Simulation summary

The reaction O(surface) + 2 HBr(g) → 2 Br(surface) + H2O(g) on (111) surface of cubic bixbyite Y2O3, initially clean, after substitution of 2 Br for each of 6.2 O atoms per nm² (1.94 nm² cell) was studied in RPA@PBEsol//r2SCAN+rVV10 (remark: not checked against measurements; a rebuilt layer, which a real surface needn't reach), where its coverage-averaged reaction energy, 0 → this coverage equals -1.95 eV.